When the (100) surface of YRu2Si2 [I4/mmm] (6.2 Å film) is calculated with DFT-PBE (remark: doubtful: it includes the strain energy of another functional's geometry), the surface energy σ is 2.17 J m⁻².

We ran PBE+D3(BJ) on a 2D sheet of rhombohedral MoSTe [R3m, No. 160] (2 monolayers) and found that its cleavage energy E$_{cl}$ is 0.79 J m⁻².

We ran DFT-PBE on the (001) facet of orthorhombic W$_2$MoSi$_6$ [C222, No. 21] (19.9 Å thick) and found that its mean NN distance is 2.530 Å, its z$_{max}$ − z$_{min}$ of the slab's atomic positions is 17.83 Å and its closest atom–atom distance is 2.442 Å.

When a 2D sheet of α-dibismuth triselenide (1 monolayer) is calculated with PBEsol+D3(BJ), the IP is 5.77 eV.